With RPBE, we obtain for fluorite-type platinum dialuminide a lowest Γ-point phonon frequency excluding acoustic modes (imaginary reported as negative) of 224.9 1/cm. Calculations on Sn4In2CuAg9 (space group Cm, No. 8) with PBEsol yield a heat of formation of 0.01 eV/atom. With SevenNet-l3i5 (machine-learned potential), we obtain for LaCaNa3Se4 (space group P-43m, No. 215) (remark: without LO-TO splitting) an ω_max(Γ) of 233 1/cm. Calculations on Cd7MgO8 (space group Pm, No. 6) with PBEsol yield a heat of formation of -1.21 eV/atom.